Boltzmann equation in the hybrid HSE06 predicts that Sc₇Au₂Te₂ (No. 44) (remark: without scattering by electrons; metallic, and in good metals electrons carry most of the heat; the lattice part leaves out scattering by electrons, so may be too high) has a maximum-to-minimum directional phonon thermal conductivity ratio at 300 K from HSE06 of 1.2, a phonon thermal conductivity κ_ph at 300 K in the direction of poorest heat conduction, calculated with HSE06 of 1.68 W/m·K and an average lattice thermal conductivity at 300 K from the Boltzmann transport equation (HSE06) of 1.88 W/m·K.